formula, space group, system, method, remark, relative energy ΔE with respect to the most favorable terrace site [eV]
W, Im3̄m, "O atom adsorption on the (110) surface, (5 4 1̄) vicinal without reconstruction, 11.6 Å wide terraces separated by steps running along [11̄1], step-bound O with 2-fold coordination to edge W, O–O spacing 8.2 Å along the step", r2SCAN+rVV10 on rescaled PBEsol geometries, not checked against measurements, -0.34